Relaxed structures from a DFT study of Zr(CH3O)(CH3) adsorbed on Al-terminated D023-ZrAl3(110)

They can include metastable forms and reference structures, such as a clean host or a free molecule. Learned potentials proposed many of the starting structures, and made any amorphous part.

A slab (Al66C2H6OZr19), relaxed in rev-vdW-DF2 with the first 48 atoms held:
94
Lattice="12.1265 0 0 -0.2084 12.1247 0 0 0 27.5" pbc="T T F"
Al 6.063 0 6
Al 0.993 1.01 6
Al 8.05 2.021 6
Al 2.979 3.031 6
Al 10.036 4.042 6
Al 4.966 5.052 6
Al -0.104 6.062 6
Al 6.952 7.073 6
Al 1.882 8.083 6
Al 8.938 9.094 6
Al 3.869 10.104 6
Al 10.925 11.114 6
Al 3.529 0.505 7.417
Zr 10.662 1.439 7.417
Zr 5.437 2.602 7.417
Al 0.444 3.537 7.417
Al 7.502 4.546 7.417
Zr 2.508 5.481 7.417
Zr 9.41 6.644 7.417
Al 4.416 7.579 7.417
Al 11.474 8.588 7.417
Zr 6.481 9.523 7.417
Zr 1.256 10.685 7.417
Al 8.389 11.62 7.417
Al 6.063 0 8.834
Al 0.993 1.01 8.834
Al 8.05 2.021 8.834
Al 2.979 3.031 8.834
Al 10.036 4.042 8.834
Al 4.966 5.052 8.834
Al -0.104 6.062 8.834
Al 6.952 7.073 8.834
Al 1.882 8.083 8.834
Al 8.938 9.094 8.834
Al 3.869 10.104 8.834
Al 10.925 11.114 8.834
Zr 3.451 0.581 10.25
Al 10.584 1.516 10.25
Al 5.515 2.525 10.25
Zr 0.522 3.46 10.25
Zr 7.423 4.623 10.25
Al 2.43 5.558 10.25
Al 9.488 6.567 10.25
Zr 4.495 7.502 10.25
Zr 11.396 8.665 10.25
Al 6.403 9.599 10.25
Al 1.334 10.608 10.25
Zr 8.467 11.543 10.25
Al 6.051 0.002 11.629
Al 8.053 2.044 11.623
Al 10.039 4.047 11.574
Al 12.019 6.064 11.586
Al 1.877 8.082 11.588
Al 3.869 10.095 11.568
Al 0.997 1.026 11.721
Al 2.967 3.012 11.727
Al 4.979 5.06 11.723
Al 6.934 7.063 11.715
Al 8.939 9.1 11.712
Al 10.923 11.107 11.697
Zr 2.493 5.489 13.046
Al 8.361 11.622 13.049
Zr 10.643 1.436 13.074
Zr 5.447 2.591 13.052
Zr 9.405 6.66 13.061
Zr 6.455 9.53 13.05
Zr 1.236 10.688 13.071
Al 3.475 0.561 13.429
Al 0.5 3.476 13.412
Al 7.454 4.592 13.39
Al 4.48 7.502 13.413
Al 11.377 8.682 13.45
Al 10.042 4.064 14.219
Al 12.02 6.075 14.237
Al 1.87 8.078 14.235
Al 3.838 10.075 14.196
Al 8.059 2.026 14.312
Al 6.02 -0.001 14.426
Al 1.027 1.032 14.532
Al 2.971 3.028 14.536
Al 4.982 5.049 14.537
Al 6.941 7.041 14.544
Al 8.88 9.11 14.608
Al 10.973 11.151 14.682
Zr 8.435 11.674 15.755
O 6.357 11.783 16.244
H 5.07 10.264 16.859
C 10.434 11.538 16.86
H 11.499 11.347 17.068
H 10.462 0.464 17.196
C 5.567 11.165 17.262
H 9.882 10.825 17.524
H 4.803 11.873 17.619
H 6.206 10.865 18.108

A slab (Al66C2H6OZr19), relaxed in rev-vdW-DF2 with the first 48 atoms held:
94
Lattice="12.1265 0 0 -0.2084 12.1247 0 0 0 27.5" pbc="T T F"
Al 6.063 0 6
Al 0.993 1.01 6
Al 8.05 2.021 6
Al 2.979 3.031 6
Al 10.036 4.042 6
Al 4.966 5.052 6
Al -0.104 6.062 6
Al 6.952 7.073 6
Al 1.882 8.083 6
Al 8.938 9.094 6
Al 3.869 10.104 6
Al 10.925 11.114 6
Al 3.529 0.505 7.417
Zr 10.662 1.439 7.417
Zr 5.437 2.602 7.417
Al 0.444 3.537 7.417
Al 7.502 4.546 7.417
Zr 2.508 5.481 7.417
Zr 9.41 6.644 7.417
Al 4.416 7.579 7.417
Al 11.474 8.588 7.417
Zr 6.481 9.523 7.417
Zr 1.256 10.685 7.417
Al 8.389 11.62 7.417
Al 6.063 0 8.834
Al 0.993 1.01 8.834
Al 8.05 2.021 8.834
Al 2.979 3.031 8.834
Al 10.036 4.042 8.834
Al 4.966 5.052 8.834
Al -0.104 6.062 8.834
Al 6.952 7.073 8.834
Al 1.882 8.083 8.834
Al 8.938 9.094 8.834
Al 3.869 10.104 8.834
Al 10.925 11.114 8.834
Zr 3.451 0.581 10.25
Al 10.584 1.516 10.25
Al 5.515 2.525 10.25
Zr 0.522 3.46 10.25
Zr 7.423 4.623 10.25
Al 2.43 5.558 10.25
Al 9.488 6.567 10.25
Zr 4.495 7.502 10.25
Zr 11.396 8.665 10.25
Al 6.403 9.599 10.25
Al 1.334 10.608 10.25
Zr 8.467 11.543 10.25
Al 6.068 0.003 11.585
Al 8.056 2.018 11.589
Al 10.034 4.038 11.578
Al 12.019 6.046 11.625
Al 1.887 8.08 11.623
Al 3.864 10.108 11.564
Al 1.004 1.012 11.717
Al 2.966 3.021 11.721
Al 4.98 5.071 11.726
Al 6.949 7.057 11.721
Al 8.947 9.099 11.702
Al 10.912 11.096 11.734
Zr 5.453 2.597 13.05
Zr 2.506 5.487 13.047
Zr 10.667 1.424 13.067
Zr 9.429 6.639 13.067
Al 11.499 8.58 13.063
Zr 6.494 9.527 13.053
Zr 1.265 10.671 13.074
Al 3.459 0.582 13.425
Al 0.496 3.488 13.396
Al 7.444 4.612 13.422
Al 4.463 7.532 13.428
Al 8.475 11.55 13.396
Al 6.075 0.006 14.232
Al 8.054 2.012 14.242
Al 10.03 4.018 14.226
Al 3.893 10.136 14.189
Al 12.017 6.038 14.316
Al 1.907 8.077 14.411
Al 0.988 1.042 14.548
Al 2.968 3.038 14.535
Al 4.978 5.066 14.543
Al 6.934 7.074 14.553
Al 8.95 9.102 14.551
Al 10.951 11.07 14.675
Zr 11.522 8.454 15.88
H 2.726 8.337 16.628
C 1.626 8.392 16.577
H 1.385 9.409 16.974
H 1.274 7.615 17.289
O 10.437 7.851 17.353
H 8.783 6.625 17.492
C 9.392 7.302 18.117
H 8.745 8.103 18.51
H 9.805 6.73 18.964

A slab (Al66C2H6OZr19), relaxed in rev-vdW-DF2 with the first 48 atoms held:
94
Lattice="12.1265 0 0 -0.2084 12.1247 0 0 0 27.5" pbc="T T F"
Al 6.063 0 6
Al 0.993 1.01 6
Al 8.05 2.021 6
Al 2.979 3.031 6
Al 10.036 4.042 6
Al 4.966 5.052 6
Al -0.104 6.062 6
Al 6.952 7.073 6
Al 1.882 8.083 6
Al 8.938 9.094 6
Al 3.869 10.104 6
Al 10.925 11.114 6
Al 3.529 0.505 7.417
Zr 10.662 1.439 7.417
Zr 5.437 2.602 7.417
Al 0.444 3.537 7.417
Al 7.502 4.546 7.417
Zr 2.508 5.481 7.417
Zr 9.41 6.644 7.417
Al 4.416 7.579 7.417
Al 11.474 8.588 7.417
Zr 6.481 9.523 7.417
Zr 1.256 10.685 7.417
Al 8.389 11.62 7.417
Al 6.063 0 8.834
Al 0.993 1.01 8.834
Al 8.05 2.021 8.834
Al 2.979 3.031 8.834
Al 10.036 4.042 8.834
Al 4.966 5.052 8.834
Al -0.104 6.062 8.834
Al 6.952 7.073 8.834
Al 1.882 8.083 8.834
Al 8.938 9.094 8.834
Al 3.869 10.104 8.834
Al 10.925 11.114 8.834
Zr 3.451 0.581 10.25
Al 10.584 1.516 10.25
Al 5.515 2.525 10.25
Zr 0.522 3.46 10.25
Zr 7.423 4.623 10.25
Al 2.43 5.558 10.25
Al 9.488 6.567 10.25
Zr 4.495 7.502 10.25
Zr 11.396 8.665 10.25
Al 6.403 9.599 10.25
Al 1.334 10.608 10.25
Zr 8.467 11.543 10.25
Al 8.047 2.016 11.585
Al 10.032 4.046 11.564
Al -0.101 6.057 11.624
Al 1.899 8.086 11.624
Al 3.873 10.106 11.579
Al 5.857 12.118 11.589
Al 1.008 1.014 11.721
Al 2.961 3.017 11.726
Al 4.976 5.065 11.721
Al 6.951 7.062 11.717
Al 8.956 9.107 11.734
Al 10.92 11.106 11.702
Zr 5.443 2.587 13.05
Zr 2.503 5.484 13.047
Zr 10.658 1.426 13.053
Zr 9.424 6.635 13.074
Al 11.482 8.563 13.063
Zr 6.497 9.518 13.067
Zr 1.261 10.666 13.066
Al 3.462 0.561 13.422
Al 0.492 3.491 13.428
Al 7.423 4.615 13.425
Al 4.468 7.527 13.396
Al 8.462 11.535 13.396
Al 8.044 2.009 14.232
Al 10.005 4.017 14.19
Al 3.892 10.11 14.226
Al 5.864 12.121 14.242
Al 1.907 8.088 14.315
Al -0.097 6.038 14.411
Al 2.966 3.019 14.543
Al 4.959 5.064 14.536
Al 6.922 7.077 14.548
Al 0.992 1.029 14.552
Al 10.917 11.103 14.552
Al 8.984 9.069 14.675
Zr 11.613 8.543 15.88
H 11.779 5.215 16.628
C 11.709 6.314 16.578
H 10.689 6.541 16.974
H 0.354 6.677 17.29
O 0.097 9.639 17.341
H 1.316 11.3 17.442
C 0.662 10.689 18.087
H -0.131 11.332 18.502
H 1.261 10.28 18.917

A slab (Al66C2H6OZr19), relaxed in rev-vdW-DF2 with the first 48 atoms held:
94
Lattice="12.1265 0 0 -0.2084 12.1247 0 0 0 27.5" pbc="T T F"
Al 6.063 0 6
Al 0.993 1.01 6
Al 8.05 2.021 6
Al 2.979 3.031 6
Al 10.036 4.042 6
Al 4.966 5.052 6
Al -0.104 6.062 6
Al 6.952 7.073 6
Al 1.882 8.083 6
Al 8.938 9.094 6
Al 3.869 10.104 6
Al 10.925 11.114 6
Al 3.529 0.505 7.417
Zr 10.662 1.439 7.417
Zr 5.437 2.602 7.417
Al 0.444 3.537 7.417
Al 7.502 4.546 7.417
Zr 2.508 5.481 7.417
Zr 9.41 6.644 7.417
Al 4.416 7.579 7.417
Al 11.474 8.588 7.417
Zr 6.481 9.523 7.417
Zr 1.256 10.685 7.417
Al 8.389 11.62 7.417
Al 6.063 0 8.834
Al 0.993 1.01 8.834
Al 8.05 2.021 8.834
Al 2.979 3.031 8.834
Al 10.036 4.042 8.834
Al 4.966 5.052 8.834
Al -0.104 6.062 8.834
Al 6.952 7.073 8.834
Al 1.882 8.083 8.834
Al 8.938 9.094 8.834
Al 3.869 10.104 8.834
Al 10.925 11.114 8.834
Zr 3.451 0.581 10.25
Al 10.584 1.516 10.25
Al 5.515 2.525 10.25
Zr 0.522 3.46 10.25
Zr 7.423 4.623 10.25
Al 2.43 5.558 10.25
Al 9.488 6.567 10.25
Zr 4.495 7.502 10.25
Zr 11.396 8.665 10.25
Al 6.403 9.599 10.25
Al 1.334 10.608 10.25
Zr 8.467 11.543 10.25
Al 6.061 0.004 11.59
Al 8.052 2.021 11.584
Al 10.033 4.043 11.594
Al 1.881 8.082 11.577
Al 3.866 10.106 11.588
Al 0.997 1.012 11.716
Al 2.98 3.025 11.694
Al 4.972 5.066 11.716
Al -0.103 6.071 11.655
Al 6.936 7.062 11.722
Al 8.953 9.108 11.724
Al 10.908 11.106 11.719
Zr 9.409 6.643 13.044
Zr 6.469 9.541 13.048
Zr 10.647 1.462 13.065
Zr 5.419 2.608 13.073
Al 0.482 3.504 13.073
Zr 2.494 5.481 13.068
Zr 1.254 10.688 13.058
Al 3.433 0.597 13.445
Al 7.435 4.617 13.404
Al 4.473 7.527 13.407
Al 11.429 8.616 13.409
Al 8.454 11.563 13.425
Al 6.055 0.004 14.241
Al 8.028 2.026 14.23
Al 10.024 4.053 14.244
Al 1.885 8.096 14.226
Al 3.869 10.119 14.238
Al 12.019 6.019 14.386
Al 4.995 5.083 14.517
Al 6.939 7.077 14.529
Al 8.955 9.102 14.536
Al 10.92 11.077 14.543
Al 0.948 0.984 14.608
Al 3.009 3.056 14.684
Zr 0.428 3.482 15.88
C 2.561 3.459 16.82
H 3.653 3.371 16.937
H 2.326 4.502 17.143
O 11.272 3.049 17.253
H 9.749 1.673 17.46
H 2.138 2.736 17.55
C 10.132 2.592 17.938
H 9.341 3.36 17.915
H 10.385 2.372 18.987

A slab (Al66C2H6OZr19), relaxed in rev-vdW-DF2 with the first 48 atoms held:
94
Lattice="12.1265 0 0 -0.2084 12.1247 0 0 0 27.5" pbc="T T F"
Al 6.063 0 6
Al 0.993 1.01 6
Al 8.05 2.021 6
Al 2.979 3.031 6
Al 10.036 4.042 6
Al 4.966 5.052 6
Al -0.104 6.062 6
Al 6.952 7.073 6
Al 1.882 8.083 6
Al 8.938 9.094 6
Al 3.869 10.104 6
Al 10.925 11.114 6
Al 3.529 0.505 7.417
Zr 10.662 1.439 7.417
Zr 5.437 2.602 7.417
Al 0.444 3.537 7.417
Al 7.502 4.546 7.417
Zr 2.508 5.481 7.417
Zr 9.41 6.644 7.417
Al 4.416 7.579 7.417
Al 11.474 8.588 7.417
Zr 6.481 9.523 7.417
Zr 1.256 10.685 7.417
Al 8.389 11.62 7.417
Al 6.063 0 8.834
Al 0.993 1.01 8.834
Al 8.05 2.021 8.834
Al 2.979 3.031 8.834
Al 10.036 4.042 8.834
Al 4.966 5.052 8.834
Al -0.104 6.062 8.834
Al 6.952 7.073 8.834
Al 1.882 8.083 8.834
Al 8.938 9.094 8.834
Al 3.869 10.104 8.834
Al 10.925 11.114 8.834
Zr 3.451 0.581 10.25
Al 10.584 1.516 10.25
Al 5.515 2.525 10.25
Zr 0.522 3.46 10.25
Zr 7.423 4.623 10.25
Al 2.43 5.558 10.25
Al 9.488 6.567 10.25
Zr 4.495 7.502 10.25
Zr 11.396 8.665 10.25
Al 6.403 9.599 10.25
Al 1.334 10.608 10.25
Zr 8.467 11.543 10.25
Al 6.059 0.004 11.564
Al 8.053 2.015 11.624
Al 10.052 4.045 11.625
Al -0.1 6.064 11.578
Al 1.885 8.077 11.589
Al 3.866 10.099 11.585
Al 1.003 1.024 11.721
Al 2.978 3.02 11.717
Al 4.984 5.065 11.734
Al 6.947 7.065 11.702
Al 8.954 9.097 11.721
Al 10.906 11.1 11.726
Zr 10.656 1.442 13.047
Zr 1.262 10.67 13.05
Zr 5.451 2.593 13.074
Al 7.51 4.521 13.062
Zr 2.524 5.476 13.067
Zr 9.414 6.625 13.067
Zr 6.476 9.51 13.053
Al 3.45 0.574 13.425
Al 0.494 3.486 13.396
Al 4.488 7.494 13.396
Al 11.407 8.644 13.422
Al 8.437 11.575 13.428
Al -0.081 6.068 14.226
Al 1.891 8.079 14.242
Al 3.862 10.093 14.232
Al 5.823 12.1 14.19
Al 10.06 4.048 14.317
Al 8.055 1.997 14.411
Al 0.986 1.022 14.535
Al 2.948 3.036 14.548
Al 10.911 11.102 14.543
Al 6.944 7.061 14.55
Al 8.937 9.112 14.553
Al 5.01 5.027 14.674
Zr 7.634 4.503 15.88
H 7.812 1.174 16.628
C 7.736 2.273 16.578
H 6.715 2.495 16.975
H 8.507 2.639 17.29
O 8.201 5.604 17.355
H 9.332 7.325 17.495
C 8.704 6.669 18.123
H 7.874 7.262 18.541
H 9.316 6.279 18.953
